| compound | system | method | remark | ΔBE(Ga 2p) relative to the Ga mean in the defect-free film [eV] |
|---|---|---|---|---|
| InGaZnO₄ (amorphous, low density, 5.53 g/cm³) | Ga atom (neighbours O at 1.86, 1.91, 2.02 and 2.05 Å; H at 1.72 Å; nearest metal Zn at 2.63 Å; 1.72 Å from the defect) at an O vacancy holding one H (charge +1; as H on metal; the missing O was bonded to 1 Ga and 3 Zn; nearest metals Ga at 1.9 Å, Zn at 2.1 Å, Zn at 2.7 Å, Zn at 3.3 Å and Zn at 3.4 Å) | LAK ΔSCF on r²SCAN geometries | not checked against measurements; a learned potential made the glass; without the cell's charged background, about 0.2 eV higher per unit of positive charge | 0.30 |